crystal; space group; system; method; remark; principal ²⁷Al hyperfine value (smallest in size) [MHz]; principal ²⁷Al hyperfine value (middle in size) [MHz]; principal ²⁷Al hyperfine value (largest in size) [MHz]
wurtzite aluminum nitride; P6₃mc; substitutional Be on the Al site paired with substitutional Mg on the Al site (BeAl–MgAl), charge -1, spin 1/2, about Cs symmetry, nucleus: Al with 4 N at 1.87 to 1.92 Å, 2.79 Å from the atom with the most spin; HSE06; the isotropic part lacks core polarization; 2.52; 2.60; 3.65